Simulation summary

Crystal, Symmetry, Functional, Formation energy [eV/atom]
Sb3TeI4Cl3, P3m1, r²SCAN+rVV10, -0.55